crystal, space group, system, theory, remark, result
IGZO (InGaZnO4), P2/m, "complex formed by substitutional Li on the Zn site and substitutional Si on the Ga site, ordered cation distribution, stable (not metastable) configuration for each charge state", DFT-HSE06, the supercell may bias an open shell's anisotropy; not checked against measurements, "change in formation energy at a hydrostatic volume change of -1.5% (charge +1, Fermi level at the valence band top) -22 meV; change in formation energy at a hydrostatic volume change of +1.5% (charge +1, Fermi level at the valence band top) 8 meV; change in formation energy at -2% biaxial strain in the (001) plane (charge +1, Fermi level at the valence band top) -403 meV; change in formation energy at +2% biaxial strain in the (001) plane (charge +1, Fermi level at the valence band top) 345 meV; change in formation energy at -1% strain under uniaxial stress along [100] (charge +1, Fermi level at the valence band top) -27 meV; change in formation energy at +1% strain under uniaxial stress along [100] (charge +1, Fermi level at the valence band top) 24 meV"
alpha-quartz SiO2, P3221, "vacancy of Si, in its lowest form at each charge", DFT-HSE06, depends on the cell's size; not checked against measurements, change in formation energy at a hydrostatic volume change of -1.5% (charge 0) -57 meV; change in formation energy at a hydrostatic volume change of +1.5% (charge 0) 68 meV; change in formation energy at -2% biaxial strain in the (001) plane (charge 0) 94 meV; change in formation energy at -1% strain under uniaxial stress along [100] in the most favourable orientation (charge 0) -75 meV; change in formation energy at +1% strain under uniaxial stress along [100] in the most favourable orientation (charge 0) -107 meV
2H-aluminum nitride, -, "complex formed by substitutional O on the N site and a N-site vacancy, lowest-energy structure taken separately for each charge", DFT-HSE06, not checked against measurements, "change in formation energy at a hydrostatic volume change of -1.5% (charge -1, Fermi level at the valence band top) 30 meV; change in formation energy at a hydrostatic volume change of +1.5% (charge -1, Fermi level at the valence band top) -44 meV; change in formation energy at -2% biaxial strain in the (001) plane (charge -1, Fermi level at the valence band top) -100 meV; change in formation energy at +2% biaxial strain in the (001) plane (charge -1, Fermi level at the valence band top) -52 meV; change in formation energy at -1% strain under uniaxial stress along [100] in the most favourable orientation (charge -1, Fermi level at the valence band top) -28 meV; change in formation energy at +1% strain under uniaxial stress along [100] in the most favourable orientation (charge -1, Fermi level at the valence band top) -43 meV"
monoclinic HfO2, P21/c, "Ag on Hf's site, in its lowest form at each charge", DFT-HSE06, not checked against measurements, "change in formation energy at a hydrostatic volume change of -1.5% (charge -1, Fermi level at the valence band top) 65 meV; change in formation energy at a hydrostatic volume change of +1.5% (charge -1, Fermi level at the valence band top) -77 meV; change in formation energy at -2% biaxial strain in the (001) plane (charge -1, Fermi level at the valence band top) 335 meV; change in formation energy at +2% biaxial strain in the (001) plane (charge -1, Fermi level at the valence band top) -269 meV; change in formation energy at -1% strain under uniaxial stress along [100] (charge -1, Fermi level at the valence band top) 22 meV; change in formation energy at +1% strain under uniaxial stress along [100] (charge -1, Fermi level at the valence band top) -34 meV"
wurtzite gallium nitride, -, "complex formed by substitutional As on the N site and a Ga-site vacancy, lowest-energy structure taken separately for each charge", DFT-HSE06, not checked against measurements, "change in formation energy at a hydrostatic volume change of -1.5% (charge -3, Fermi level at the valence band top) 257 meV; change in formation energy at a hydrostatic volume change of +1.5% (charge -3, Fermi level at the valence band top) -267 meV; change in formation energy at -2% biaxial strain in the (001) plane (charge -3, Fermi level at the valence band top) 256 meV; change in formation energy at +2% biaxial strain in the (001) plane (charge -3, Fermi level at the valence band top) -852 meV; change in formation energy at -1% strain under uniaxial stress along [100] in the most favourable orientation (charge -3, Fermi level at the valence band top) -71 meV; change in formation energy at +1% strain under uniaxial stress along [100] in the most favourable orientation (charge -3, Fermi level at the valence band top) -195 meV"
4H-silicon carbide, -, "substitutional W on the Si site, lowest-energy structure taken separately for each charge", DFT-HSE06, not checked against measurements, change in formation energy at a hydrostatic volume change of -1.5% (charge 0) 171 meV; change in formation energy at a hydrostatic volume change of +1.5% (charge 0) -166 meV; change in formation energy at -2% biaxial strain in the (001) plane (charge 0) 496 meV; change in formation energy at +2% biaxial strain in the (001) plane (charge 0) -492 meV; change in formation energy at -1% strain under uniaxial stress along [100] in the most favourable orientation (charge 0) 96 meV; change in formation energy at +1% strain under uniaxial stress along [100] in the most favourable orientation (charge 0) -101 meV
corundum (alumina), -, "complex formed by substitutional F on the O site and substitutional F on the O site, lowest-energy structure taken separately for each charge", DFT-HSE06, not checked against measurements, change in formation energy at a hydrostatic volume change of -1.5% (charge 0) 253 meV; change in formation energy at a hydrostatic volume change of +1.5% (charge 0) -257 meV; change in formation energy at -2% biaxial strain in the (001) plane (charge 0) 687 meV; change in formation energy at +2% biaxial strain in the (001) plane (charge 0) -780 meV; change in formation energy at -1% strain under uniaxial stress along [100] in the most favourable orientation (charge 0) 72 meV; change in formation energy at +1% strain under uniaxial stress along [100] in the most favourable orientation (charge 0) -163 meV
argutite (germanium dioxide), -, "substitutional Co on the Ge site, lowest-energy structure taken separately for each charge", DFT-HSE06, the supercell may bias an open shell's anisotropy; not checked against measurements, "change in formation energy at a hydrostatic volume change of -1.5% (charge -2, Fermi level at the valence band top) 180 meV; change in formation energy at a hydrostatic volume change of +1.5% (charge -2, Fermi level at the valence band top) -177 meV; change in formation energy at -2% biaxial strain in the (001) plane (charge -2, Fermi level at the valence band top) 307 meV; change in formation energy at +2% biaxial strain in the (001) plane (charge -2, Fermi level at the valence band top) -247 meV; change in formation energy at -1% strain under uniaxial stress along [100] (charge -2, Fermi level at the valence band top) 50 meV; change in formation energy at +1% strain under uniaxial stress along [100] (charge -2, Fermi level at the valence band top) -28 meV"
diamond cubic Si, Fd-3m, "Sc on Si's site, in its lowest form at each charge", DFT-HSE06, -, "change in formation energy at a hydrostatic volume change of -1.5% (charge -1, Fermi level at the valence band top) 141 meV; change in formation energy at a hydrostatic volume change of +1.5% (charge -1, Fermi level at the valence band top) -140 meV; change in formation energy at -2% biaxial strain in the (001) plane in the most favourable orientation (charge -1, Fermi level at the valence band top) 100 meV; change in formation energy at +2% biaxial strain in the (001) plane in the most favourable orientation (charge -1, Fermi level at the valence band top) -434 meV; change in formation energy at -1% strain under uniaxial stress along [110] in the most favourable orientation (charge -1, Fermi level at the valence band top) -26 meV; change in formation energy at +1% strain under uniaxial stress along [110] in the most favourable orientation (charge -1, Fermi level at the valence band top) -101 meV"
khatyrkite (copper dialuminide), -, substitutional Zr on the Al site, DFT-PBEsol, not checked against measurements, change in formation energy at a hydrostatic volume change of -1.5% 62 meV; change in formation energy at a hydrostatic volume change of +1.5% -57 meV; change in formation energy at -2% biaxial strain in the (001) plane -24 meV; change in formation energy at +2% biaxial strain in the (001) plane 47 meV; change in formation energy at -1% strain under uniaxial stress along [100] -11 meV; change in formation energy at +1% strain under uniaxial stress along [100] 10 meV
rutile tin dioxide, -, "Sn-site vacancy, lowest-energy structure taken separately for each charge", DFT-HSE06, the same atoms are lower as another defect; a doubtful state; the spin is unsure; not checked against measurements, change in formation energy at a hydrostatic volume change of -1.5% (charge 0) 83 meV; change in formation energy at a hydrostatic volume change of +1.5% (charge 0) -112 meV; change in formation energy at -2% biaxial strain in the (001) plane (charge 0) 50 meV; change in formation energy at +2% biaxial strain in the (001) plane (charge 0) -230 meV; change in formation energy at -1% strain under uniaxial stress along [100] in the most favourable orientation (charge 0) -22 meV; change in formation energy at +1% strain under uniaxial stress along [100] in the most favourable orientation (charge 0) -52 meV
carbon (C), Fd-3m, "complex formed by a substitutional As dopant and a substitutional Mg dopant, lowest-energy structure taken separately for each charge", DFT-HSE06, -, "change in formation energy at a hydrostatic volume change of -1.5% (charge +1, Fermi level at the valence band top) 756 meV; change in formation energy at a hydrostatic volume change of +1.5% (charge +1, Fermi level at the valence band top) -740 meV; change in formation energy at -2% biaxial strain in the (001) plane in the most favourable orientation (charge +1, Fermi level at the valence band top) 1924 meV; change in formation energy at +2% biaxial strain in the (001) plane in the most favourable orientation (charge +1, Fermi level at the valence band top) -1480 meV; change in formation energy at -1% strain under uniaxial stress along [110] in the most favourable orientation (charge +1, Fermi level at the valence band top) 310 meV; change in formation energy at +1% strain under uniaxial stress along [110] in the most favourable orientation (charge +1, Fermi level at the valence band top) -541 meV"
β-gallium oxide, C2/m, "complex formed by substitutional C on the O site and substitutional F on the O site, lowest-energy structure taken separately for each charge", DFT-HSE06, not checked against measurements, "change in formation energy at a hydrostatic volume change of -1.5% (charge +1, Fermi level at the valence band top) 128 meV; change in formation energy at a hydrostatic volume change of +1.5% (charge +1, Fermi level at the valence band top) -129 meV; change in formation energy at -2% biaxial strain in the (001) plane (charge +1, Fermi level at the valence band top) 571 meV; change in formation energy at +2% biaxial strain in the (001) plane (charge +1, Fermi level at the valence band top) -459 meV; change in formation energy at -1% strain under uniaxial stress along [100] (charge +1, Fermi level at the valence band top) 92 meV; change in formation energy at +1% strain under uniaxial stress along [100] (charge +1, Fermi level at the valence band top) -86 meV"
beta-silicon nitride, -, "complex formed by substitutional O on the N site and a N-site vacancy, lowest-energy structure taken separately for each charge", DFT-HSE06, not checked against measurements, change in formation energy at a hydrostatic volume change of -1.5% (charge 0) -23 meV; change in formation energy at a hydrostatic volume change of +1.5% (charge 0) 5 meV; change in formation energy at -2% biaxial strain in the (001) plane (charge 0) 50 meV; change in formation energy at +2% biaxial strain in the (001) plane (charge 0) -254 meV; change in formation energy at -1% strain under uniaxial stress along [100] in the most favourable orientation (charge 0) -163 meV; change in formation energy at +1% strain under uniaxial stress along [100] in the most favourable orientation (charge 0) -188 meV
MgO, Fm-3m, "B on Mg's site next to B on Mg's site, in its lowest form at each charge", DFT-HSE06, not checked against measurements, change in formation energy at a hydrostatic volume change of -1.5% (charge 0) 43 meV; change in formation energy at a hydrostatic volume change of +1.5% (charge 0) -49 meV; change in formation energy at -2% biaxial strain in the (001) plane in the most favourable orientation (charge 0) 24 meV; change in formation energy at +2% biaxial strain in the (001) plane in the most favourable orientation (charge 0) -153 meV; change in formation energy at -1% strain under uniaxial stress along [110] in the most favourable orientation (charge 0) -90 meV; change in formation energy at +1% strain under uniaxial stress along [110] in the most favourable orientation (charge 0) -122 meV
ordered Hf0.5Zr0.5O2, Pc, "complex formed by substitutional C on the O site and H at an interstitial site, ordered alloy, ground-state structure in each charge state", DFT-HSE06, not checked against measurements, "change in formation energy at a hydrostatic volume change of -1.5% (charge -1, Fermi level at the valence band top) 150 meV; change in formation energy at a hydrostatic volume change of +1.5% (charge -1, Fermi level at the valence band top) -138 meV; change in formation energy at -2% biaxial strain in the (001) plane (charge -1, Fermi level at the valence band top) 203 meV; change in formation energy at +2% biaxial strain in the (001) plane (charge -1, Fermi level at the valence band top) -172 meV; change in formation energy at -1% strain under uniaxial stress along [100] (charge -1, Fermi level at the valence band top) 19 meV; change in formation energy at +1% strain under uniaxial stress along [100] (charge -1, Fermi level at the valence band top) -17 meV"